## CsTlO2 in R-3m
WC results
minimum optical phonon frequency ω_min at the Γ point (imaginary modes negative): 55.78 cm-1

## In1 O4 Ru1, (001) film, about 8 Å thick (on the ordered crystal's own axes)
PBEsol results
remark: not the ground state
unit-cell edge length a: 4.692 Å
unit-cell edge length b: 5.715 Å
mean nearest-neighbour distance: 1.902 Å
thickness between the outermost atoms: 6.918 Å

## CaSe2O5 in C2/c
rev-vdW-DF2 results
remark: doubtful: it includes the strain energy of another functional's geometry
enthalpy of formation: -1.6 eV per atom

## F1 Fr1 O2 Se1 in P2_1/m
HSE06 results
shortest interatomic distance: 1.632 Å

## B4 Co3 Fe2 Ni3 in Amm2
PBEsol results
atomic volume: 9 Å³ per atom

## Al4 Ni2 Pt1 Ru1 in P4mm, (1 1 0) face, 6.4 Å film
HSE06 results
work function φ: 4.8 eV

## Co2 Fe3 Rh1 in P4/mmm, (1 1 0) face, 4.0 Å film
PBEsol+SOC results
surface formation energy: 2.4 J/m2

## Ba1 Li1 Sb1 in P6_3/mmc, neutral Ba vacancy, 24-atom cell, from the pure elements
r²SCAN results
remark: doubtful: it includes the strain energy of another functional's geometry
E_f: 4.1 eV